compound & symmetry & case & functional & remark & result \\
\hline
Ga$_{2}$BP$_{3}$ & Imm2, No. 44 & at 20 GPa & PBE+D4 & - & hole conductivity effective mass (directional harmonic mean) 0.253 m_e \\
Na2TaNbO6 & R3 & - & DFT (LDA) & doubtful & hole conductivity effective mass (directional harmonic mean) 3.285 m_e \\
MgIr$_{2}$O$_{4}$ & Fd$\bar{3}$m, No. 227 & +1% biaxial strain in the (001) plane & mBJ & doubtful & hole conductivity effective mass (directional harmonic mean) 6.223 m_e \\
Sn3Ge3N8 & Pm & -2% biaxial strain in the (001) plane & DFT (LDA) & doubtful & hole conductivity effective mass (directional harmonic mean) 2.092 m_e \\
W$_{3}$MoSe$_{8}$ & Imm2, No. 44 & -1% biaxial strain in the (001) plane & GFN1-xTB (tight binding) & - & hole conductivity effective mass (directional harmonic mean) 1.114 m_e \\
Sr$_{2}$HfTiO$_{6}$ & P4/mmm, No. 123 & -1.5% biaxial strain in the (100) plane & DFT-r2SCAN & - & hole conductivity effective mass (directional harmonic mean) 1.248 m_e \\
Pb2ZrTiO6 & I4/m & - & DFT-PBE & - & hole conductivity effective mass (directional harmonic mean) 0.712 m_e \\
Mg$_{3}$Zn$_{2}$Se$_{5}$ & Immm, No. 71 & - & rSCAN & doubtful & hole conductivity effective mass (directional harmonic mean) 0.457 m_e \\
Na2Bi2S3Te & Cm & - & GLLB-SC & - & hole conductivity effective mass (directional harmonic mean) 0.798 m_e \\
manganese silicon nitride (MnSiN$_{2}$) & Pna2$_{1}$, No. 33 & +1% biaxial strain in the (010) plane & DFT-r2SCAN & - & hole conductivity effective mass (directional harmonic mean) 1.378 m_e; max. atomic spin moment m$_{s}$ 4.274 μ_B; strain energy 2.159 meV atom⁻¹; half-trace of the in-plane stress tensor (compression negative) 3.400 GPa \\
lithium gallium selenide (LiGaSe$_{2}$) & Ama2, No. 40 & - & DFT-PBE & - & hole conductivity effective mass (directional harmonic mean) 0.604 m_e; E − E(I$\bar{4}$2d ordering) 54.34 meV atom⁻¹ \\
Rb$_{3}$HI$_{2}$ & P4/mmm, No. 123 & - & PBE+D3 & doubtful & hole conductivity effective mass (directional harmonic mean) 3.724 m_e \\
Mo$_{2}$SeTe$_{3}$ & P3m1, No. 156 & - & rev-vdW-DF2 & - & hole conductivity effective mass (directional harmonic mean) 1.755 m_e \\
TiRuTe & F-43m & - & DFT-PBE & - & hole conductivity effective mass (directional harmonic mean) 0.598 m_e; arithmetic mean of the Voigt and Reuss shear moduli 53.99 GPa; Young's modulus (Voigt–Reuss–Hill average) 144.2 GPa; elastic stiffness c11 219.9 GPa; elastic stiffness c12 109.6 GPa \\
Al$_{2}$PAs & Cm, No. 8 & - & PBE+D4 & - & hole conductivity effective mass (directional harmonic mean) 0.298 m_e \\
aluminum tantalate (AlTaO$_{4}$) & P$\bar{4}$m2, No. 115 & - & rSCAN & doubtful & hole conductivity effective mass (directional harmonic mean) 1.038 m_e \\
W$_{2}$S$_{3}$Te & Pmc2$_{1}$, No. 26 & -2.4% uniaxial strain along [100] & DFT-PBE & - & hole conductivity effective mass (directional harmonic mean) 0.890 m_e \\
ytterbium titanate (Yb$_{2}$Ti$_{2}$O$_{7}$) & Fd$\bar{3}$m, No. 227 & - & MS2 & doubtful & hole conductivity effective mass (directional harmonic mean) 1.103 m_e \\
Mn$_{2}$ZrSnO$_{6}$ & R3, No. 146 & - & DFT-PBEsol & doubtful & hole conductivity effective mass (directional harmonic mean) 7.180 m_e \\
perovskite cesium calcium fluoride & - & +1% biaxial strain in the (001) plane & DFT-PBE & doubtful & hole conductivity effective mass (directional harmonic mean) 3.663 m_e \\
Mg$_{3}$SSe$_{2}$ & P$\bar{3}$m1, No. 164 & - & DFT-PBEsol & - & hole conductivity effective mass (directional harmonic mean) 0.401 m_e \\
Sc2In3Al2N7 & R3m & +1.5% uniaxial strain along [0001] & DFT-r2SCAN & - & hole conductivity effective mass (directional harmonic mean) 0.606 m_e; strain energy 3.019 meV atom⁻¹; axial stress under uniaxial loading (tensile positive) 6.151 GPa \\
In$_{3}$GaO$_{6}$ & R3, No. 146 & - & DFT-r2SCAN & doubtful & hole conductivity effective mass (directional harmonic mean) 1.721 m_e \\
W$_{2}$Mo$_{2}$S$_{3}$Se$_{5}$ & Cm, No. 8 & -1% biaxial strain in the (100) plane & PBE+D3(BJ) & - & hole conductivity effective mass (directional harmonic mean) 0.886 m_e; strain energy 3.144 meV atom⁻¹; half-trace of the in-plane stress tensor (compression negative) -2.583 GPa \\
PbZnSSe & P3m1, No. 156 & -0.75% uniaxial strain along [1-100] & PBE+D3(BJ) & doubtful: the gap is so narrow that the bands may be inverted & hole conductivity effective mass (directional harmonic mean) 0.315 m_e \\
Sc$_{3}$InAl$_{4}$N$_{8}$ & R$\bar{3}$m, No. 166 & - & rev-vdW-DF2 & - & hole conductivity effective mass (directional harmonic mean) 0.495 m_e \\
CdInAlO$_{4}$ & - & two-dimensional (2D) nanosheet & TPSS & - & hole conductivity effective mass (directional harmonic mean) 0.635 m_e \\
Y$_{4}$GaN$_{5}$ & R$\bar{3}$m, No. 166 & - & DFT-PBE & - & hole conductivity effective mass (directional harmonic mean) 0.497 m_e \\
Sc$_{2}$Se$_{2}$Te & - & two-dimensional (2D) nanosheet, +1.2% biaxial strain in its plane & DFT-r2SCAN & - & hole conductivity effective mass (directional harmonic mean) 0.212 m_e; strain energy 2.639 meV atom⁻¹; average in-plane stress σ$_{2D}$ (+ tensile, − compressive) 1.250 N/m \\
orthorhombic zinc germanium nitride & Pna2$_{1}$, No. 33 & -2% biaxial strain in the (001) plane & DFT-PBE & - & hole conductivity effective mass (directional harmonic mean) 0.469 m_e; strain energy 11.52 meV atom⁻¹; half-trace of the in-plane stress tensor (compression negative) -7.973 GPa \\
La$_{2}$YAl$_{3}$O$_{9}$ & Cmmm, No. 65 & - & mBJ & doubtful & hole conductivity effective mass (directional harmonic mean) 1.010 m_e \\
GaAl$_{2}$PAs$_{2}$ & Imm2, No. 44 & on the lattice of InAl2PAs2 & DFT-PBE & - & hole conductivity effective mass (directional harmonic mean) 0.175 m_e \\